{"compound": "La3O3(O2)2", "space_group": "Cm", "method": "r²SCAN", "atomic volume [Å³/atom]": 16.1}
{"compound": "ThBaS3", "space_group": "Pnma", "method": "r²SCAN", "atomic volume [Å³/atom]": 30.0}